Computed values

With r2SCAN on r2SCAN+rVV10 geometries, we obtain for a Cl atom (bonded to Al, and to Hf of the surface; one of 2 alike) of intact adsorbed AlCl3 on fluorinated monoclinic HfO₂(001) surface with 7.6 bridging F atoms per nm² (adsorbate coverage of 0.95 per nm²) (remark: one of several forms of this termination; the surface is metastable, as it has a lower form) a ground-state Bader charge of Cl of -0.77 e, a Bader charge of Cl with the core hole (hole charge included) of 0.02 e, a ΔN_Bader of the adsorbate (core-hole state minus ground state, overestimates charge transfer) of 0.13 and a full span of initial-state Cl 2p3/2 XPS shifts within the set of like atoms (highest − lowest) of 0.26 eV.
Calculations on a Cl atom (in ClSn; bonded to Sn, and to Ta of the surface) of reacted SnCl4 (split into Cl2Sn (on Ta) and 2 × Cl (on Ta)) on clean cubic TaN(100) in a distorted geometry (adsorbate coverage of 0.65 per nm²) with r2SCAN on r2SCAN+rVV10 geometries (remark: the thin slab distorts; the surface is metastable, as it has a lower form; other products may be lower) yield a ground-state Bader charge of Cl of -0.66 e, a Bader charge of Cl with the core hole (hole charge included) of -0.03 e and a ΔN_Bader of the adsorbate (core-hole state minus ground state, overestimates charge transfer) of 0.55.
With r2SCAN on r2SCAN+rVV10 geometries, we obtain for a Cl atom (bonded to Si) of intact adsorbed SiH2Cl2 on hydroxylated monoclinic ZrO₂(-111) surface (4.5 bridging OH/nm²) (adsorbate coverage of 0.75 per nm²) (remark: at best metastable, as a reacted form is lower; a bond of the surface opens) a ground-state Bader charge of Cl of -0.77 e, a Bader charge of Cl with the core hole (hole charge included) of 0.02 e and a ΔN_Bader of the adsorbate (core-hole state minus ground state, overestimates charge transfer) of 0.18.
With r2SCAN on r2SCAN+rVV10 geometries, we obtain for a Cl atom (bonded to 2 Zn of the surface) of reacted HCl (split into Cl (on Zn) and H (on O)) on ZnO(10-10) (wurtzite, clean surface) (adsorbate coverage of 0.75 per nm²) (remark: other products may be lower) a ground-state Bader charge of Cl of -0.62 e, a Bader charge of Cl with the core hole (hole charge included) of 0.06 e and a ΔN_Bader of the adsorbate (core-hole state minus ground state, overestimates charge transfer) of 0.31.
Calculations on a Cl atom (bonded to Si, and to Ge of the surface) of intact adsorbed Si2Cl6 on Ge(100)-p(2×2) (clean, buckled dimers) (adsorbate coverage of 0.78 per nm²) with r2SCAN on r2SCAN+rVV10 geometries (remark: at best metastable, as a reacted form is lower) yield a ground-state Bader charge of Cl of -0.67 e, a Bader charge of Cl with the core hole (hole charge included) of -0.05 e and a ΔN_Bader of the adsorbate (core-hole state minus ground state, overestimates charge transfer) of 0.28.
Calculations on a Cl atom (bonded to Hf; Cl-Hf 2.30 Å) of intact adsorbed HfCl4 on bare Si(111), with adatoms and rest atoms (2×2) (coverage 0.65 per nm²) with r2SCAN on r2SCAN+rVV10 geometries (remark: the real surface's full reconstruction is left out; partly dissociated, with a bond stretched by over 18%; at best metastable, as a reacted form is lower) yield a ground-state Bader charge of Cl of -0.57 e, a Bader charge of Cl with the core hole (hole charge included) of 0.10 e and a ΔN_Bader of the adsorbate (core-hole state minus ground state, overestimates charge transfer) of 0.32.
Calculations on a Cl atom (in ClTi; bonded to Ti) of the adsorbed product of the step O-H* + (O)2TiCl2* → (O)3TiCl* + HCl (earlier: TiCl4 binds at O-H and loses Cl as HCl, then the grafted group loses Cl as HCl to another O-H) on hydroxylated α-Al₂O₃(0001) termination with 15.3 μ-OH/nm² (adsorbate coverage of 0.73 per nm²) with r2SCAN on r2SCAN+rVV10 geometries (remark: the product may have lower forms) yield a ground-state Bader charge of Cl of -0.68 e, a Bader charge of Cl with the core hole (hole charge included) of 0.08 e and a ΔN_Bader of the adsorbate (core-hole state minus ground state, overestimates charge transfer) of 0.31.
With r2SCAN on r2SCAN+rVV10 geometries, we obtain for a Cl atom (bonded to 3 Ir of the surface) of the adsorbed product of the step MoCl4* → MoCl3* + Cl* (earlier: MoCl5 dissociates at its bond to Cl) on clean (111) surface of iridium (adsorbate coverage of 0.98 per nm²) (remark: the product may have lower forms) a ground-state Bader charge of Cl of -0.35 e, a Bader charge of Cl with the core hole (hole charge included) of 0.02 e and a ΔN_Bader of the adsorbate (core-hole state minus ground state, overestimates charge transfer) of 0.70.
Calculations on a Cl atom (bonded to 3 W of the surface) of the adsorbed product of the step AlCl3 → AlCl2* + Cl* on clean (110) surface of tungsten (adsorbate coverage of 0.88 per nm²) with r2SCAN on r2SCAN+rVV10 geometries (remark: the product may have lower forms) yield a ground-state Bader charge of Cl of -0.62 e, a Bader charge of Cl with the core hole (hole charge included) of -0.11 e and a ΔN_Bader of the adsorbate (core-hole state minus ground state, overestimates charge transfer) of 0.53.
With r2SCAN on r2SCAN+rVV10 geometries, we obtain for a Cl atom (in Cl5H5HfN3Si2; bonded to Si; Cl-Si 2.35 Å) of the adsorbed product of the step Hf-N-H* + Si2Cl6 → Hf-N-Si(SiCl3)Cl2* + HCl (earlier: HfCl4 binds at N-H and loses Cl as HCl, then NH3 replaces the grafted group's Cl with NH2, releasing HCl (three times); SiCl3 = trichlorosilyl) on β-Si3N4(0001) with 6.0 NH2 and 6.0 NH per nm² (coverage 0.67 per nm²) (remark: the product may have lower forms) a ground-state Bader charge of Cl of -0.76 e, a Bader charge of Cl with the core hole (hole charge included) of -0.01 e and a ΔN_Bader of the adsorbate (core-hole state minus ground state, overestimates charge transfer) of 0.11.
Calculations on a surface Cl atom (bonded to Si of the adsorbate; 2.3 Å above the adsorbate-free surface's top heavy atom) beside reacted SiH3(NiPr2) (split into C6H16ClNSi (with Cl from the slab, with no bond to the surface) and H (on Ge)) on Si0.5Ge0.5(100)-(2×1), with one Cl on each dimer atom (coverage 0.82 per nm²) with r2SCAN on r2SCAN+rVV10 geometries (remark: one random arrangement of the alloy; other products may be lower) yield a ground-state Bader charge of Cl of -0.78 e and a Bader charge of Cl with the core hole (hole charge included) of -0.01 e.
With r2SCAN on r2SCAN+rVV10 geometries, we obtain for a Cl atom (bonded to 3 Ta of the surface) of reacted TaCl5 (split into Cl3Ta (on Ta) and 2 × Cl (on Ta)) on clean (110) surface of tantalum (adsorbate coverage of 0.81 per nm²) (remark: other products may be lower) a ground-state Bader charge of Cl of -0.71 e, a Bader charge of Cl with the core hole (hole charge included) of -0.16 e and a ΔN_Bader of the adsorbate (core-hole state minus ground state, overestimates charge transfer) of 0.51.
Calculations on a Cl atom (in Cl2Si; bonded to Si; one of 2 alike) of reacted SiH2Cl2 (split into Cl2Si (on Pt) and 2 × H (on Pt)) on clean (111) surface of platinum (adsorbate coverage of 0.94 per nm²) with r2SCAN on r2SCAN+rVV10 geometries (remark: other products may be lower) yield a ground-state Bader charge of Cl of -0.71 e, a Bader charge of Cl with the core hole (hole charge included) of -0.04 e and a ΔN_Bader of the adsorbate (core-hole state minus ground state, overestimates charge transfer) of 0.66.